Computed values

With r²SCAN, we obtain for Al-site Cu at the 30° As-core Shockley partial in AlAs (space group F$\bar{4}$3m) (Burgers vector 1/6⟨112⟩, line along ⟨110⟩, glide plane (111), core structure: glide set, with its core atoms paired along the line, one defect per 16.1 Å of line) a distance from Cu to its nearest atom (in the bulk, charge -1) of 2.40 Å, a Löwdin charge of Cu (in the bulk, charge -1) of 0.82 e and a Hirshfeld moment of Cu (in the bulk, charge -1) of 0.30 μB. Calculations on copper on the indium sublattice at the In-core 90° Shockley partial dislocation in InP (space group F$\bar{4}$3m) (Burgers vector 1/6⟨112⟩, line along ⟨110⟩, glide plane (111), core structure: glide set, with the double-period reconstruction, one defect per 16.7 Å of line) with r²SCAN yield a distance from Cu to its nearest atom (in the bulk, charge -2) of 2.31 Å and a Löwdin charge of Cu (in the bulk, charge -2) of 0.76 e. Calculations on interstitial Cu at the core of the 30° Shockley partial dislocation with Se core atoms in ZnSe (space group F$\bar{4}$3m) (b = 1/6⟨112⟩, ξ ∥ ⟨110⟩, slip plane (111), lowest-energy core configuration found, one defect every 16.0 Å along the line) with r²SCAN yield a distance from Cu to its nearest atom (at the core, charge +1) of 2.25 Å, a Löwdin charge of Cu (at the core, charge +1) of 0.46 e, a distance of its best site from the core's centre (charge +1) of 1.5 Å and an excess Voronoi volume of its best site in the clean core (charge +1) of 0.5 %.